Simulation summary

* CrAgP₂S₆ [P2/c], freestanding sheet, 2-layer slab: HSE03 (remark: not the ground state) largest local spin magnetic moment μ_spin 2.976 μ_B
* LiSbO3 [R-3c], (11-20) surface, 10.4 Å film: revTPSS ionization potential (IP) 7.43 eV